According to r2SCAN meta-GGA, KBa7Ni9Ru3Zn4GeAs15 [Pmm2] has a mean atomic volume of 21.2 A^3/atom.